First-principles data

1. monoclinic ordered Mg0.5Cd0.5Te [Cm], CB electrons: r2SCAN + spin-orbit coupling 300 K Seebeck coefficient when doped to 1e+18 carriers per cubic centimeter -260 uV/K, 300 K Seebeck coefficient when doped to 1e+19 carriers per cubic centimeter -98 uV/K, 300 K Seebeck coefficient when doped to 1e+20 carriers per cubic centimeter -26 uV/K